Simulation summary

| formula | symmetry | method | bulk modulus [GPa] |
|---|---|---|---|
| monoclinic WMoS₂Se₂ | Pm, #6 | PET-OMAD-S+D3(BJ) (machine-learned potential) | 76 |